Simulation summary

## perovskite compound SrSnO₃, (001) film at -2% biaxial strain, space group P21/m, pseudocubic axes a ≤ b, single domain at 0 K and fixed strain
LDA results
remark: not checked against measurements
orientationally averaged static dielectric constant: 15.3
out-of-plane static dielectric constant: 17.0
ε_a(0): 13.9
static dielectric constant along b: 14.9
static permittivity ε_c: 17.0

## isolated Al adatom on the bare NiAl(110) surface
transition-state theory on rev-vdW-DF2 with r2SCAN+rVV10's prefactor results
remark: the same calculation in r2SCAN+rVV10 missed its lab check on barriers
per-path rate constant for hopping in the direction with the second-lowest barrier at 25 °C: 1100 s⁻¹
per-path rate constant for hopping in the direction with the second-lowest barrier at 100 °C: 93000 s⁻¹
per-path rate constant for hopping in the direction with the second-lowest barrier at 250 °C: 1.4e+07 s⁻¹
per-path rate constant for hopping in the direction with the second-lowest barrier at 400 °C: 2.4e+08 s⁻¹

## F-covered amorphous HfO₂ (6.7 F atoms/nm²), reaction Hf(PMe3)* + 4 F* → Hf vacancy + HfF4(PMe3)(g) at a top Hf atom (originally bonded to 5 F and 1 O), 1.19 nm² cell
r2SCAN+rVV10 results
remark: not checked against measurements; a state may be metastable; one patch of a glass that a learned potential made; the surface is metastable, as it has a lower form
E_des of the etch product: 4.70 eV

## the gas-phase dissociation SO2I2 → SOI2 + O
ωB97M-V//ωB97X-D3(BJ) results
remark: not checked against measurements
bond dissociation energy (BDE) at 0 K: 3.99 eV

## polar orthorhombic (Pca21) ZrO2 with Y on 12.5% of the cation sites and compensating vacancies on 3.12% of the O sites, with the dopants filling adjacent cation planes in turn, normal to the polar phase's a axis, stress-free, Zr28Y4O62 cell, uniform polarization reversal with the polar and spacer layers swapping roles
r2SCAN+rVV10 results
remark: this method missed its lab check; the polar phase is strongly distorted; real films switch at far lower fields
intrinsic coercive field from the maximum slope of the switching path, forward: 7.1 MV/cm
intrinsic coercive field from the maximum slope of the switching path, backward: 4.8 MV/cm

## wurtzite-phase Al₀.₆₇Sc₀.₃₃N(0001) layer between two iridium (110) contacts held at the same potential, 8 cation planes thick, ordered alloy with zigzag chains of the rarer cation, fcc Ir strained to fit the film, abrupt single-domain model
PBEsol on r2SCAN+rVV10 geometries results
remark: not checked against measurements
out-of-plane electric field E_film (negative if opposed to the polarization P): -3.4 MV/cm

## gaseous RhI3
PBE0-D3(BJ) results
singlet–triplet splitting, E_T − E_S: 11.5 kJ/mol
energy of the quintet relative to the singlet: 27.5 kJ/mol

## Co(tmeda)Cl adsorbed on Co/Si-terminated CoSi(100) precovered with 16.6 Si per nm², 1.56 nm² cell, tmeda: tetramethylethylenediamine
rev-vdW-DF2 results
remark: an adsorbed state may be short-lived
shortest Co-Si distance (adsorbate Co, surface Si): 2.20 angstrom
shortest Cl-Si distance (adsorbate Cl, surface Si): 2.33 angstrom
longest Co–N bond in the adsorbed species: 2.21 angstrom
intramolecular C–N bond length of the adsorbed species: 1.48 angstrom
d(C–C) in the adsorbate: 1.51 angstrom
intramolecular Co–Cl bond length of the adsorbed species: 2.58 angstrom

## aluminium nitride (AlN), Cl_N defect, in its lowest form at each charge
HSE06 results
remark: not checked against measurements
lowest diagonal component of the elastic dipole tensor in its principal axes, for charge state +2 and a Fermi level at the valence band edge (positive if it swells the crystal): 10.2 eV
intermediate principal component of the defect elastic dipole in charge state +2, Fermi energy at the valence-band maximum, positive for a defect that expands the host: 10.2 eV
largest principal value of the elastic dipole tensor in charge state +2 with the Fermi level at the VBM (positive for lattice expansion): 24.7 eV

## gas-phase dissociative ionization e⁻ + Si(nBu)F2 → Si(nBu)F⁺ + F + 2 e⁻
r2SCAN-D4//ωB97X-D3(BJ) results
remark: not checked against measurements
0 K thermochemical threshold energy: 13.09 eV

## CdCl₂ in solid form, layered structure, space group R-3m, 1 formula unit per primitive cell
rev-vdW-DF2 results
remark: this method missed its lab check on differences between like compounds; melting and decomposition are ignored; this functional's sublimation energies depend on the pseudopotentials
common logarithm of the equilibrium vapor pressure in Pa at 25 °C: -13.9
common logarithm of the equilibrium vapor pressure in Pa at 400 °C: 1.3
common logarithm of the equilibrium vapor pressure in Pa at 450 °C: 2.2
common logarithm of the equilibrium vapor pressure in Pa at 500 °C: 2.9
temperature giving 1 Torr saturation vapor pressure over the solid: 720 K

## α-quartz silicon(IV) oxide, Cᵢ defect, in its lowest form at each charge
DD-r2SCAN results
remark: not checked against measurements
acceptor level (0/−) above E_v: 7.34 eV
shift per unit pressure of the (0/-1) defect level measured from the valence band edge, E_T − E_V: -76 meV/GPa
rate of change with pressure of E_C − E_T for the (0/-1) level: 205 meV/GPa

## amorphous multicomponent oxide with In, Ga and Zn cations in a mole ratio of 10:1:1, In atom (bonded to 6 O at 2.13 to 2.30 Å), defect-free, quenched sample 3
r2SCAN with semicore states results
remark: such values missed their lab check, which had only other elements; a learned potential made the glass
¹¹⁵In NQCC (C_Q): 191 MHz

## first transition state in the aqueous oxidation of the Si-Si bond of SiH(OSiH3)(SiH3)-SiH3 (a cluster model of silicon's native oxide) by H2O2, 3 further explicit waters, etchant at 1 mol/L, multistep oxidation; at this point: Si-O forms and 2 H transfers
B3LYP-D4/C-PCM results
interatomic distance r(Si-Si) for the bond to the departing group: 2.360 angstrom
magnitude of the imaginary wavenumber: 486 cm^-1
incipient Si–O bond length: 1.960 angstrom
angle between the forming bond and the leaving-group bond: 86 °

## a-Si₃N₄ with 4.3 NH₂/nm² and 4.3 NH/nm², reaction N-H* + Hf(OiPr)4 → N-Hf(OiPr)3* + iPrOH (Hf(OiPr)4 = tetraisopropoxohafnium) at a full inhibitor layer of acetylacetone (enol) (bound by Hacac + NH2* → C5H7O2* + NH3; 3.4 per nm²), less one molecule per cell,, 1.16 nm² cell, gas at 10 Pa
transition-state theory on optB88-vdW//r2SCAN+rVV10 results
remark: not checked against measurements; crowded by its periodic images; from a constrained structure, not a true saddle; its edge-sharing tetrahedra may be unusually reactive; one patch of a glass that a learned potential made; the slab has a lower form; with estimated vibrations
Arrhenius activation energy for reaction from the adsorbed state (250 °C): 2.75 eV
log10(k/s⁻¹) from the adsorbed state at 250 °C: -13.4

## AlCl₃ on the bare (101) surface of anatase TiO₂, coverage 0.86 per nm², intact
r2SCAN+rVV10 results
shortest adsorbate–surface Cl–Ti distance: 2.68 angstrom
shortest adsorbate–surface Al–O distance: 1.77 angstrom
largest Δd(Al-Cl) on adsorption: 0.122 angstrom